Computed values

When a surface In atom (bonded to 5 O, and to F of the adsorbate; 0.8 Å below the adsorbate-free surface's top heavy atom; one of 2 alike) beside reacted F2 (split into 2 × F (on In)) on In₂O₃(111) (bixbyite, clean surface) (coverage 0.56 × 10¹⁴ cm⁻²) is calculated with HSE06 ΔSCF on r2SCAN+rVV10 geometries (remark: its lab check passed, but had no case like this; other products may be lower), the In 3d5/2 BE shift from the substrate signal is -0.07 eV.
When the reaction Li* + F* + H2O(g) → Li vacancy + Li(OH)(g) + HF(g) at a top Li atom (originally bonded to 5 F) on LiF(100) (1.18 nm² surface cell) is calculated with rev-vdW-DF2//r2SCAN+rVV10 (remark: r2SCAN+rVV10 missed its lab check on which materials etch), the overall reaction energy per atom removed is 4.54 eV.
We ran harmonic transition-state theory on RPBE//rev-vdW-DF2 on the reaction BOC(CH3)(CHC(CH3)(O))* → acac* + B* on Rh(100) (acac: acetylacetonate) and found that its log10 of the forward rate constant in s⁻¹ at 200 °C is 1.0, its log10 of the forward rate constant in s⁻¹ at 300 °C is 3.1, its log10 of the forward rate constant in s⁻¹ at 400 °C is 4.6 and its log10 of the reverse rate constant in s⁻¹ at 300 °C, per site at unit coverages is 4.8.
When a K-on-Al substitution in hexagonal Ti₂AlC in P6₃/mmc, hexagonal is calculated with optB86b-vdW on r2SCAN geometries (remark: not checked against measurements), the solution energy of K relative to bulk K and bulk Al is 4.05 eV.